Simulation summary

[DFT (PBEsol)] Ag2SiS3 in Cc, #9, at p = 6 GPa: a = 6.198 Å, b = 11.93 Å, unit cell dimension c = 6.244 Å, mass density = 5.013 g cm⁻³, average nearest-neighbour interatomic distance = 2.196 Å, shortest bond length from S to its first coordination sphere = 2.059 Å [measured: Ag2SiS3 (monoclinic, P21/c) at ambient pressure: density = 4.3988 g/cm³ (calculated from X-ray cell)]
[r2SCAN meta-GGA] ordered In0.5Ga0.5N in P3m1, #156, at p = 1.5 GPa: a = 3.354 Å, unit cell dimension c = 5.496 Å, mass density = 6.593 g cm⁻³, average nearest-neighbour interatomic distance = 1.992 Å, shortest bond length from In to its first coordination sphere = 2.101 Å, longest center-to-vertex distance in the In coordination polyhedron = 2.171 Å